Cd(H₂PO₄)₂·2H₂O in P2₁/c
functional: HSE06 hybrid DFT
calculated E_gap: 6.42 eV

C₁₈H₁₅Br₂Sb in Fdd2
functional: r2SCAN+rVV10
calculated E_gap: 3.84 eV

Au₅Pt₃La₄ in Pm
functional: r2SCAN meta-GGA
calculated E_gap: 0.00 eV

PuSrRbBr₆ in P3̄1c
functional: HSE06 hybrid DFT
calculated E_gap: 3.54 eV

Al₂Cu₂PdCoHf₂ in P4̄m2
functional: r2SCAN meta-GGA
calculated E_gap: 0.00 eV

Na2AgInF6 in R3
functional: HSE06 hybrid DFT
calculated E_gap: 4.08 eV

NpNiAg₂O₆ in R3̄
functional: HSE06 hybrid DFT
calculated E_gap: 0.00 eV

CuTi₂As₃ in P4̄m2
functional: HSE06 hybrid DFT
calculated E_gap: 0.00 eV

Sc₃Sb₂Te in Immm
functional: r2SCAN+rVV10
calculated E_gap: 0.00 eV

Cs₂Ga₃As₅O₁₈ in C2/c
functional: HSE06 hybrid DFT
calculated E_gap: 4.76 eV

CeNa₂As₂ in P3̄m1
functional: r2SCAN+rVV10
calculated E_gap: 0.78 eV

SnNbNi₂ in P6₃/mmc
functional: r2SCAN meta-GGA
calculated E_gap: 0.00 eV
measured: SnNbNi2 (Heusler, Fm-3m): band gap = 0 eV (a metal, no gap)

SnAlZr₄C₂ in P6̄m2
functional: r2SCAN meta-GGA
calculated E_gap: 0.00 eV

Rb2CaCuF6 in P4/mmm
functional: HSE06 hybrid DFT
calculated E_gap: 4.16 eV

Mn2Cu3Ge in P63/mmc
functional: r2SCAN meta-GGA
calculated E_gap: 0.00 eV

CdCa₂N₂ in I4/mmm
functional: HSE06 hybrid DFT
calculated E_gap: 0.87 eV

CrAcO₄Br in C2/m
functional: HSE06 hybrid DFT
calculated E_gap: 2.07 eV

CoAsTe in Pmn2₁
functional: HSE06 hybrid DFT
calculated E_gap: 0.00 eV

ZnBaF₄ in Cmc2₁
functional: HSE06 hybrid DFT
calculated E_gap: 7.14 eV

K₂AgCr₂O₈·2H₂O in P1̄
functional: r2SCAN meta-GGA
calculated E_gap: 0.95 eV

Gd(NO₃)₃·6H₂O in P1̄
functional: HSE06 hybrid DFT
calculated E_gap: 5.40 eV

Al₆Ga₁₂Ge in R3̄
functional: r2SCAN meta-GGA
calculated E_gap: 0.00 eV

Ti3GaC in Pmmm
functional: r2SCAN meta-GGA
calculated E_gap: 0.00 eV

In₂IrNi in P4/mmm
functional: r2SCAN meta-GGA
calculated E_gap: 0.00 eV

V₃WP₆O₂₄ in P1
functional: HSE06 hybrid DFT
calculated E_gap: 2.75 eV

PaFeF₆ in Immm
functional: HSE06 hybrid DFT
calculated E_gap: 3.59 eV

YAgPb in P-62m
functional: HSE06 hybrid DFT
calculated E_gap: 0.00 eV

BaCrCl4 in C2/m
functional: HSE06 hybrid DFT
calculated E_gap: 4.34 eV

PuTlGe₂Br₈ in P1̄
functional: HSE06 hybrid DFT
calculated E_gap: 2.70 eV

Tl2PbAuBr6 in P-1
functional: HSE06 hybrid DFT
calculated E_gap: 0.79 eV

NaK₂SbCl₆ in P2₁/c
functional: r2SCAN+rVV10
calculated E_gap: 3.64 eV

GaCs₂F₅ in P4/mmm
functional: HSE06 hybrid DFT
calculated E_gap: 7.69 eV